| crystal | method | remark | electronic energy change of the reaction, ΔE [eV] | free energy change of the reaction at 200 °C, 1 bar of each gas [eV] | free energy change of the reaction at 300 °C, 1 bar of each gas [eV] | free energy change of the reaction at 400 °C, 1 bar of each gas [eV] |
|---|---|---|---|---|---|---|
| reaction Ti(N(CH3)2)3Cp(g) + 3 AlH3(N(CH3)3)(g) → Al3Ti(s) + 3 N(CH3)3(g) + 3 CH3NCH2(g) + 3/2 C2H4(g) + 3/2 H2(g) + 2 CH4(g) | rev-vdW-DF2 | this method missed its lab check, putting depositions too far uphill | 1.94 | -2.88 | -3.87 | -4.85 |